DFT results

r²SCAN+U predicts that HgNi₂TeO₆ [R3] has a n(Hg 5d) per atom summed over filled states of 9.9, an occupied Hg 5d band centre relative to the VBM of -4.99 eV, a n(Ni 3d) per atom summed over filled states of 8.2, an occupied Ni 3d band centre relative to the VBM of -2.64 eV, a n(Te 5s) per atom summed over filled states of 0.7 and an occupied Te 5s band centre relative to the VBM of -9.98 eV.
r²SCAN+rVV10 gives C₁₂H₃₆Br₈N₆O₂Pd₃ [P1̄] an avg. Bader charge (N) of -1.09 e, an avg. Bader charge (H) of 0.27 e, an avg. Bader charge (Pd) of 0.54 e, an avg. Bader charge (C) of 0.16 e, an avg. Bader charge (O) of -1.22 e and an avg. Bader charge (Br) of -0.51 e.
r2SCAN predicts that CaLaMg₂Au₄ [R3̄m] has an interband imaginary permittivity ε″ at 0.5 eV of 82, an interband imaginary permittivity ε″ at 0.75 eV of 30, an interband imaginary permittivity ε″ at 1 eV of 19, an interband imaginary permittivity ε″ at 1.25 eV of 21, an interband imaginary permittivity ε″ at 1.5 eV of 16 and an interband imaginary permittivity ε″ at 2 eV of 10.
r2SCAN gives Pd8Bi2P [Immm] an unscreened Drude plasma frequency ħω_p of 4.18 eV, a lowest principal unscreened plasma frequency of 2.56 eV, a lowest volume plasmon energy E_p of 19.00 eV, a quasi-static Q_LSPR (−ε_1/ε_2) at 633 nm of 0.25, an α_s (opaque sample) of 41 % and a light transmittance τ_v of a 10 nm layer of 27 %.